DFT results

removal of NC<sub>4</sub>H<sub>8</sub> from gaseous TaCl<sub>4</sub>(NC<sub>4</sub>H<sub>8</sub>) to leave TaCl<sub>4</sub>, ligand: pyrrolidino; ωB97M-V//ωB97X-D3(BJ) (remark: not checked against measurements); ΔE<sub>diss</sub>(0 K) 3.24 eV
dissociation of Si(CF<sub>3</sub>)Cl into Si(CF<sub>3</sub>) and Cl in the gas phase; r2SCAN-D4//ωB97X-D3(BJ) (remark: not checked against measurements); ΔE<sub>diss</sub>(0 K) 4.47 eV
dissociation of TiClI into TiCl and I in the gas phase; r2SCAN-D4//ωB97X-D3(BJ) (remark: not checked against measurements); ΔE<sub>diss</sub>(0 K) 3.57 eV
the gas-phase dissociation InEt2Cl → InEtCl + C2H5; ωB97M-V//ωB97X-D3(BJ) (remark: not checked against measurements); ΔE<sub>diss</sub>(0 K) 2.41 eV
the gas-phase dissociation SnCl2(NMe2) → SnCl2 + NMe2; ωB97M-V//ωB97X-D3(BJ) (remark: not checked against measurements); ΔE<sub>diss</sub>(0 K) 1.03 eV
dissociation of AlF(OH)<sub>2</sub> into Al(OH)<sub>2</sub> and F in the gas phase; CCSD(T)//ωB97X-D3(BJ) (remark: not checked against measurements); ΔE<sub>diss</sub>(0 K) 6.80 eV
gas-phase dissociation GaH2(NHtBu) → GaH2 + NHtBu; PBE0-D3(BJ)//ωB97X-D3(BJ) (remark: not checked against measurements); ΔE<sub>diss</sub>(0 K) 3.58 eV
the gas-phase dissociation BH3(OH2) → BH3 + H2O; CCSD(T)//ωB97X-D3(BJ) (remark: not checked against measurements); ΔE<sub>diss</sub>(0 K) 0.44 eV
dissociation of WO<sub>3</sub> into WO<sub>2</sub> and O in the gas phase; ωB97M-V//ωB97X-D3(BJ) (remark: not checked against measurements; spin-contaminated); ΔE<sub>diss</sub>(0 K) 6.01 eV
gas-phase dissociation ZrCl3(StBu) → ZrCl2(StBu) + Cl; B2GP-PLYP-D3(BJ)//ωB97X-D3(BJ) (remark: not checked against measurements); ΔE<sub>diss</sub>(0 K) 5.10 eV
gas-phase dissociation Zn(SiMe3) → Zn + SiMe3; PBE0-D3(BJ)//ωB97X-D3(BJ) (remark: not checked against measurements); ΔE<sub>diss</sub>(0 K) 0.64 eV
gas-phase dissociation ZrF4(SMe2) → ZrF4 + Me2S; ωB97M-V//ωB97X-D3(BJ) (remark: not checked against measurements); ΔE<sub>diss</sub>(0 K) 0.72 eV
gas-phase dissociation InHEt → InH + C2H5; B2GP-PLYP-D3(BJ)//ωB97X-D3(BJ) (remark: not checked against measurements); ΔE<sub>diss</sub>(0 K) 0.87 eV
dissociation of NiHBr into NiH and Br in the gas phase; ωB97M-V//ωB97X-D3(BJ) (remark: not checked against measurements); ΔE<sub>diss</sub>(0 K) 2.75 eV
dissociation of TiO(OH) into Ti(OH) and O in the gas phase; CCSD(T)//ωB97X-D3(BJ) (remark: not checked against measurements; some of this molecule's thresholds have a large triples correction; a ground state's spin is unsure); ΔE<sub>diss</sub>(0 K) 7.15 eV
dissociation of SiHFClI into SiHClI and F in the gas phase; ωB97M-V//ωB97X-D3(BJ) (remark: not checked against measurements); ΔE<sub>diss</sub>(0 K) 6.50 eV
dissociation of SnF<sub>4</sub> into SnF<sub>3</sub> and F in the gas phase; B2GP-PLYP-D3(BJ)//ωB97X-D3(BJ) (remark: not checked against measurements); ΔE<sub>diss</sub>(0 K) 4.50 eV
gas-phase dissociation GeH3(OtBu) → GeH3 + OtBu; r2SCAN-D4//ωB97X-D3(BJ) (remark: not checked against measurements); ΔE<sub>diss</sub>(0 K) 3.48 eV
dissociation of SiCl(OH) into Si(OH) and Cl in the gas phase; r2SCAN-D4//ωB97X-D3(BJ) (remark: not checked against measurements); ΔE<sub>diss</sub>(0 K) 4.62 eV
the gas-phase dissociation SiFClI → SiClI + F; CCSD(T)//ωB97X-D3(BJ) (remark: not checked against measurements); ΔE<sub>diss</sub>(0 K) 4.67 eV
gas-phase dissociation TaCl4(SMe) → TaCl4 + SMe; ωB97M-V//ωB97X-D3(BJ) (remark: not checked against measurements); ΔE<sub>diss</sub>(0 K) 2.60 eV
removal of CO from gaseous ZnCl<sub>2</sub>(CO) to leave ZnCl<sub>2</sub>; B2GP-PLYP-D3(BJ)//ωB97X-D3(BJ) (remark: not checked against measurements); ΔE<sub>diss</sub>(0 K) 0.17 eV
gas-phase dissociation Si(tBu)F2 → SiF2 + tBu; r2SCAN-D4//ωB97X-D3(BJ) (remark: not checked against measurements); ΔE<sub>diss</sub>(0 K) 1.47 eV
dissociation of AlH(NH<sub>3</sub>) into Al(NH<sub>3</sub>) and H in the gas phase; B2GP-PLYP-D3(BJ)//ωB97X-D3(BJ) (remark: not checked against measurements; a structure keeps a stray imaginary mode); ΔE<sub>diss</sub>(0 K) 2.99 eV
dissociation of SiCl<sub>2</sub>(C<sub>2</sub>H<sub>4</sub>) into SiCl(C<sub>2</sub>H<sub>4</sub>) and Cl in the gas phase; r2SCAN-D4//ωB97X-D3(BJ) (remark: not checked against measurements); ΔE<sub>diss</sub>(0 K) 4.53 eV
dissociation of NBr<sub>2</sub> into NBr and Br in the gas phase; PBE0-D3(BJ)//ωB97X-D3(BJ) (remark: not checked against measurements); ΔE<sub>diss</sub>(0 K) 1.62 eV
dissociation of MnO<sub>3</sub>Cl into MnO<sub>3</sub> and Cl in the gas phase; r2SCAN-D4//ωB97X-D3(BJ) (remark: not checked against measurements; the double hybrid and the other functionals disagree); ΔE<sub>diss</sub>(0 K) 2.90 eV
fragmentation of AgBr into silver and bromine atoms in the vapor phase; CCSD(T)//ωB97X-D3(BJ) (remark: not checked against measurements; includes a large, rough spin-orbit shift); ΔE<sub>diss</sub>(0 K) 2.75 eV
dissociation of ReOCl<sub>3</sub> into ReOCl<sub>2</sub> and Cl in the gas phase; ωB97M-V//ωB97X-D3(BJ) (remark: not checked against measurements); ΔE<sub>diss</sub>(0 K) 3.02 eV
removal of CHF<sub>2</sub> from gaseous CHF<sub>2</sub>CF<sub>2</sub>CH<sub>2</sub>F to leave CH<sub>2</sub>FCF<sub>2</sub>, parent molecule: 1,1,2,2,3-pentafluoropropane; r2SCAN-D4//ωB97X-D3(BJ) (remark: not checked against measurements); ΔE<sub>diss</sub>(0 K) 3.57 eV
gas-phase reaction Ag(allyl) → Ag + allyl; PBE0-D3(BJ)//ωB97X-D3(BJ) (remark: not checked against measurements); ΔE<sub>diss</sub>(0 K) 1.14 eV
the gas-phase dissociation Hf(OMe)4(OH2) → Hf(OMe)3(OH2) + OCH3; B2GP-PLYP-D3(BJ)//ωB97X-D3(BJ) (remark: not checked against measurements); ΔE<sub>diss</sub>(0 K) 5.23 eV